Calculated properties

When an O atom (neighbours Ga at 1.85 Å (which has 4 O), Ga at 1.91 Å (3 O), Zn at 1.94 Å (4 O); 3.21 Å from the defect) at an O vacancy (charge 0; the missing O was bonded to 3 Ga; nearest metals Ga at 1.4 Å, Ga at 1.7 Å, Ga at 2.4 Å, Zn at 3.4 Å and Zn at 3.7 Å) in amorphous Ga-Zn mixed oxide with a molar Ga-to-Zn ratio of 1:2 (broadened by 1 eV, energy scale aligned to the experimental peak of ZnO) is calculated with LAK with a full core hole on r2SCAN geometries (remark: such values missed their lab check; a learned potential made the glass; includes a lasting rearrangement of the glass), the O K-edge onset energy (σ = 0.25 Mb) is 532.48 eV, the center of mass of the O K-edge XAS spectrum between 528 and 548 eV is 538.49 eV, the O K-edge NEXAFS peak position (1st of 2) is 534.0 eV and the O K-edge XAS peak position (peak 2 of 2) is 536.3 eV.
We ran PBEsol on HSE06 geometries on the Ta<sub>Zr</sub>-Al<sub>Zr</sub> complex in monoclinic ZrO<sub>2</sub> (charge +1, spin 1/2, about C1 symmetry, nucleus: Al with 6 O at 1.85 to 2.07 Å, part of the defect, 2.07 Å from the atom with the most spin) (remark: a lower, rearranged state exists; the isotropic part lacks core polarization) and found that its ²⁷Al isotropic hyperfine coupling constant is -17.1 MHz and its b(²⁷Al) = (A<sub>∥</sub> − A<sub>iso</sub>)/2 is 0.53 MHz.
When an ordered monolayer of the carboxylic acid C3H6O2 (R-COOH → RCOO* + ½ H2, R = ethyl) on uncoated NiAl(110) substrate (areal density 4.33 nm⁻², 1-molecule supercell) is calculated with rev-vdW-DF2 (remark: this kind of calculation missed its lab check), the monolayer height, measured from the uncoated surface's highest atom to the molecules' highest atom with H omitted is 4.4 Å.
When the La<sub>Hf</sub>-C<sub>O</sub> complex in monoclinic HfO<sub>2</sub> (3-fold Hf-coordinated O site, mean distance 2.08 Å, total magnetic moment 2 μB for q = +1 and 1 μB for q = 0, metastable configuration for q = 0) is calculated with DD-r2SCAN (remark: it has rearranged away from the named sites; one charge is never the lowest (negative U); the host also self-traps holes; such values missed their lab check), the PL FWHM (0 K, hole capture, initial charge 0) is 0.54 eV.
When a freestanding (111)-oriented HfO<sub>2</sub> thin film 6 cation layers thick, cut from the ferroelectric orthorhombic Pca2_1 phase (polar axis c, with 1 × (OH⁻ added on the positive face and H⁺ added on the negative face), doped with 1 Si for Hf per 45 Å² cell, dopants in the outermost cation layer at the polarization's negative face) is calculated with r2SCAN on r2SCAN+rVV10 geometries (remark: not checked against measurements; includes a lasting rearrangement of the host), the dissolution energy of SiO2 (α-cristobalite) with formation of monoclinic HfO<sub>2</sub> is 0.951 eV per Si.
When Ga-doped antipolar orthorhombic Pbca ZrO<sub>2</sub> with 6.25% Ga on the cation sites and 1.56% charge-compensating O vacancies on the O sites (in-plane cell vectors of the polar phase's (001) plane scaled by -3% biaxial strain, own orientation of lowest energy, one special quasi-random Zr<sub>30</sub>Ga<sub>2</sub>O<sub>63</sub> cell) is calculated with r2SCAN+rVV10, the effective coordination number of Ga is 5.2, the mean bond length at Ga sites is 1.997 Å, the effective coordination number of Zr is 6.7, the mean bond length at Zr sites is 2.138 Å, the effective coordination number of O is 3.4 and the mean bond length at O sites is 2.127 Å.
We ran harmonic transition-state theory on r2SCAN+rVV10//rev-vdW-DF2 on the reaction Si2Cl6* → 2 SiCl3* on Si-terminated NbSi2(10-12) precovered with 13.7 F per nm² (1.53 nm² cell) (remark: the same calculation in rev-vdW-DF2 missed its lab check on clean surfaces' barriers; the barrier may be too high, as the path starts above the reactants' lowest state; the surface itself rearranges; the layer rearranges into a higher form than its reference, and a lower one may exist; may include a further rebuilding of the surface; no saddle, and the path may rise further; may be too fast, as any rise to the separated fragments isn't counted) and found that its log10(reaction probability per collision from the gas) at 300 °C, site blocking by the layer ignored is -29.2.
We ran r2SCAN+rVV10//rev-vdW-DF2 on SiH<sub>3</sub>Cl* ⟶ SiH<sub>2</sub>Cl* + H* on a 5.1 nm⁻² F-precovered, Si-terminated IrSi(011) surface (b < a < c) (A = 1.57 nm²) (remark: the same calculation in rev-vdW-DF2 missed its lab check on clean surfaces' barriers; it may split as it lands) and found that its activation energy (E<sub>a</sub>) relative to the adsorbed reactant state is 0.03 eV.
When the vapor-phase conversion of MoF<sub>5</sub> and SiCl<sub>4</sub> into MoClF<sub>4</sub> and SiCl<sub>3</sub>F by exchange of ligands is calculated with PW6B95-D3(BJ)//ωB97X-D3(BJ) (remark: not checked against measurements), the ΔH<sub>rxn</sub> at 298 K is -57.4 kJ mol⁻¹.
When the band of the O-H stretch of OH bonded to Ta (3 modes per cell) at the reacting site before the step Ta-O-H* + HfCl4 → Ta-O-HfCl3* + HCl (earlier: TaCl5 binds at O-H and loses Cl as HCl, then H2O replaces the grafted group's Cl with OH, releasing HCl (four times)) on hydroxylated α-cristobalite SiO<sub>2</sub>(101) (single silanols, 4.9 OH/nm²) (simulation cell of 1.6 nm²) is calculated with rev-vdW-DF2 (remark: such values missed their lab check in r2SCAN+rVV10), the intensity-weighted ⟨ν̃_harm⟩ is 3697 cm⁻¹.
We ran DD-r2SCAN on the point defect Ni<sub>Mg</sub> in MgO (μ<sub>tot</sub>(q = +2) = 0 μB, μ<sub>tot</sub>(q = +1) = 1 μB) and found that its (1+/2+) double donor level above the valence band is 1.03 eV and its (1+/2+) double donor level below the conduction band is 7.59 eV.
When the band of the bend of SiH bonded to Ge and two Si (4 modes per cell) at the reacting site before the step H* + H* → H2(g) (at two bonded surface atoms (Si-H and Ge-H)) on H-covered Si(110) surface (simulation cell of 1.3 nm²) is calculated with rev-vdW-DF2 (remark: not checked against measurements), the IR intensity per cell from the dynamic dipole normal to the surface is 1.9 km/mol.
When a rearranged form of hydroxylated tetragonal SrTiO3(001), SrO-ended, with OH that bridge two Sr and lattice OH, after adsorbing 1.7 HF per nm² (1.21 nm² cell) is calculated with r2SCAN+rVV10 (remark: from a provisional projection), the mean F-Sr ICOHP for added F bonded to 2 Sr is -0.96 eV and the mean BO(F–Sr) by ICOBI, added F bonded to 2 Sr is 0.11.
We ran r2SCAN ΔSCF on r2SCAN+rVV10 geometries on a surface Y atom (bonded to 5 O, and to O of the adsorbate; 1.2 Å below the adsorbate-free surface's top heavy atom; one of 2 alike) beside intact adsorbed HCOOH on clean bixbyite Y<sub>2</sub>O<sub>3</sub>(111) surface (at a coverage of 0.52/nm²) (remark: its lab check passed, but had no case like this; at best metastable, as a reacted form is lower; less sure for a transition metal in a compound) and found that its Y 3d5/2 core-level shift with respect to the substrate line is 0.21 eV, its initial-state Y 3d5/2 chemical shift referenced to the substrate signal is 0.08 eV and its final-state relaxation term in BE(Y 3d5/2) − BE(substrate Y 3d5/2) is 0.13 eV.
When Zn2SnO4 (P4122) with Ta on 25% of the Sn sites (3.1×10²¹ cm⁻³) (periodic array of neutral dopants, at the undoped r2SCAN lattice, no spin-orbit coupling) is calculated with r2SCAN meta-GGA (remark: not checked against measurements), the second Ta d level from the bottom in the conduction band, centroid E − E<sub>VBM</sub> is 4.51 eV, the onset of the second-lowest Ta d-derived conduction-band level above the VBM is 4.00 eV, the upper edge of the second-lowest Ta d resonance in the conduction band relative to the VBM is 5.07 eV, the filling of the second-lowest tantalum d level in the conduction band is 0.0 % and the Ta character of the second-lowest Ta d resonance in the conduction band is 64 %.
We ran PBE0-D3(BJ)/SMD//B3LYP-D4 on the aqueous-phase hydrolysis of the Si-N linkage by water in the SiF<sub>3</sub>-NHSi(CH<sub>3</sub>)<sub>3</sub> cluster representing SiCN (associative pathway in pure water, 3 extra explicit H2O) (remark: this method missed its lab check; in ωB97M-V/SMD it lies below a neighboring minimum, so is no barrier from that side) and found that its ΔG‡(TS2, H transfer) measured from the separated reactants at 25 °C is 22.8 kJ mol⁻¹ and its Gibbs free energy of TS3 (H transfer) relative to the separated reactants at 25 °C is 15.6 kJ mol⁻¹.